Computed values

PtSnTe4 [Imma] by SG4 → calculated band gap 0.00 eV
Ag3Ba2In4Li [P-4m2] by PBEsol+D3(BJ) → calculated band gap 0.00 eV
Mo5Ti3 [P4/mmm] by HSE12s → calculated band gap 0.00 eV
AgCdCuY [F-43m] by DFT-PBEsol → calculated band gap 0.00 eV
B5P2Bi2Sb [R3m] by DFT-HSE06 → calculated band gap 0.65 eV
CoMn2Pb [F-43m] by vdW-DF2 → calculated band gap 0.00 eV
Ag3CuHg2S8Si2 [P1], at 0.5 GPa by evGW0@r2SCAN → calculated band gap 1.37 eV
BeHg3S4 [P-43m] by DSH → calculated band gap 1.40 eV